Crystal	Space group	Method	Result
ZnCu₂I₂Cl₂	#35	MS-B86bl	energy of formation -0.41 eV per atom
Li2Pd3Zn	P4/mmm	N12	density of states within about 0.2 eV of the Fermi level 0.198 states/eV per atom